First-principles data

## InGaAl4As4P2 (space group Cm, No. 8)
DFT-HSE06 results
calculated minimum direct band gap: 2.055 eV
median of the optical transition energies: 5.244 eV

## C2CuN2Se2 (space group C2/m, No. 12), 1 GPa
r²SCAN+D4 results
remark: doubtful
density of states N(E) averaged over approximately EF ± 0.2 eV: 0.265 states/eV per atom
maximum atom-resolved spin moment: 0.187 μ_B